DFT results

Crystal & Symmetry & Functional & Result \\
\hline
Ho2Au & Pnma & DFT (r2SCAN) & mean Bader basin volume V_Bader of Ho 19.3 Å3; mean Bader basin volume V_Bader of Au 37.7 Å3 \\
Ti8CrSb2 & Immm & DFT (r2SCAN) & mean Bader basin volume V_Bader of Ti 13.8 Å3; mean Bader basin volume V_Bader of Cr 20.3 Å3; mean Bader basin volume V_Bader of Sb 30.1 Å3 \\
NiAu3 & P4/mmm & DFT (r2SCAN) & mean Bader basin volume V_Bader of Ni 10.5 Å3; mean Bader basin volume V_Bader of Au 17.5 Å3 \\
Sc4FeRh5 & P4/mmm & DFT (r2SCAN) & mean Bader basin volume V_Bader of Sc 9.9 Å3; mean Bader basin volume V_Bader of Fe 11.4 Å3; mean Bader basin volume V_Bader of Rh 21.6 Å3 \\
Au2RhIn & P4/mmm & DFT (r2SCAN) & mean Bader basin volume V_Bader of Au 18.4 Å3; mean Bader basin volume V_Bader of Rh 16.8 Å3; mean Bader basin volume V_Bader of In 14.5 Å3 \\
Mg3Pd2Sn3 & Cmcm & DFT (r2SCAN) & mean Bader basin volume V_Bader of Mg 7.3 Å3; mean Bader basin volume V_Bader of Pd 28.4 Å3; mean Bader basin volume V_Bader of Sn 30.4 Å3 \\
ScIn2F5 & C2/c & DFT (r2SCAN) & mean Bader basin volume V_Bader of Sc 8.2 Å3; mean Bader basin volume V_Bader of In 29.0 Å3; mean Bader basin volume V_Bader of F 15.9 Å3 \\
MgRhPd14 & Amm2 & DFT (r2SCAN) & mean Bader basin volume V_Bader of Mg 5.2 Å3; mean Bader basin volume V_Bader of Rh 16.4 Å3; mean Bader basin volume V_Bader of Pd 15.6 Å3 \\
WPt9Al2 & P4/mmm & DFT (r2SCAN) & mean Bader basin volume V_Bader of W 12.4 Å3; mean Bader basin volume V_Bader of Pt 17.3 Å3; mean Bader basin volume V_Bader of Al 5.5 Å3 \\
Hf3Co8Zn & R3m & DFT (r2SCAN) & mean Bader basin volume V_Bader of Hf 13.3 Å3; mean Bader basin volume V_Bader of Co 13.1 Å3; mean Bader basin volume V_Bader of Zn 13.4 Å3 \\
K3Ac2BiS6 & C2/m & r2SCAN+rVV10 & mean Bader basin volume V_Bader of K 21.5 Å3; mean Bader basin volume V_Bader of Bi 22.9 Å3; mean Bader basin volume V_Bader of Ac 25.0 Å3; mean Bader basin volume V_Bader of S 35.8 Å3 \\
PbCrO4 & Pnma & DFT (r2SCAN) & mean Bader basin volume V_Bader of Pb 21.1 Å3; mean Bader basin volume V_Bader of Cr 7.0 Å3; mean Bader basin volume V_Bader of O 15.0 Å3 \\
MgAlCrO4 & Imma & r2SCAN+U & mean Bader basin volume V_Bader of Mg 5.1 Å3; mean Bader basin volume V_Bader of Al 3.2 Å3; mean Bader basin volume V_Bader of Cr 7.6 Å3; mean Bader basin volume V_Bader of O 13.4 Å3 \\
Ce2PdCuSb4 & P-4m2 & r2SCAN+rVV10 & mean Bader basin volume V_Bader of Ce 21.2 Å3; mean Bader basin volume V_Bader of Pd 19.6 Å3; mean Bader basin volume V_Bader of Cu 14.6 Å3; mean Bader basin volume V_Bader of Sb 28.9 Å3 \\
SrMgIr2Si & P4/nmm & DFT (r2SCAN) & mean Bader basin volume V_Bader of Sr 16.8 Å3; mean Bader basin volume V_Bader of Mg 6.5 Å3; mean Bader basin volume V_Bader of Ir 29.9 Å3; mean Bader basin volume V_Bader of Si 10.8 Å3 \\
Pt2AuAl2 & P4/mbm & DFT (r2SCAN) & mean Bader basin volume V_Bader of Pt 23.6 Å3; mean Bader basin volume V_Bader of Au 19.4 Å3; mean Bader basin volume V_Bader of Al 5.2 Å3 \\
La3Th2UN6 & C2/m & DFT (r2SCAN) & mean Bader basin volume V_Bader of La 21.6 Å3; mean Bader basin volume V_Bader of Th 19.8 Å3; mean Bader basin volume V_Bader of U 16.5 Å3; mean Bader basin volume V_Bader of N 14.4 Å3 \\
SnSiSe4 & P-42c & r2SCAN+rVV10 & mean Bader basin volume V_Bader of Sn 20.9 Å3; mean Bader basin volume V_Bader of Si 8.5 Å3; mean Bader basin volume V_Bader of Se 34.3 Å3 \\
ZrCoIrZn & F-43m & DFT (r2SCAN) & mean Bader basin volume V_Bader of Zr 12.2 Å3; mean Bader basin volume V_Bader of Co 13.7 Å3; mean Bader basin volume V_Bader of Ir 21.9 Å3; mean Bader basin volume V_Bader of Zn 12.0 Å3 \\
SrCa2P2 & P-3m1 & r2SCAN+rVV10 & mean Bader basin volume V_Bader of Sr 20.8 Å3; mean Bader basin volume V_Bader of Ca 15.5 Å3; mean Bader basin volume V_Bader of P 44.9 Å3 \\
Y2AtCl2 & C2/m & r2SCAN+rVV10 & mean Bader basin volume V_Bader of Y 23.0 Å3; mean Bader basin volume V_Bader of At 45.3 Å3; mean Bader basin volume V_Bader of Cl 27.2 Å3 \\
Pr4CuBr5 & C2/m & r2SCAN+rVV10 & mean Bader basin volume V_Bader of Pr 23.3 Å3; mean Bader basin volume V_Bader of Cu 30.1 Å3; mean Bader basin volume V_Bader of Br 37.7 Å3 \\
CoNiZnGe & F-43m & DFT (r2SCAN) & mean Bader basin volume V_Bader of Co 11.4 Å3; mean Bader basin volume V_Bader of Ni 11.6 Å3; mean Bader basin volume V_Bader of Zn 10.5 Å3; mean Bader basin volume V_Bader of Ge 13.8 Å3 \\
SrNi4Ge2 & I4/mcm & DFT (r2SCAN) & mean Bader basin volume V_Bader of Sr 17.1 Å3; mean Bader basin volume V_Bader of Ni 12.9 Å3; mean Bader basin volume V_Bader of Ge 17.2 Å3 \\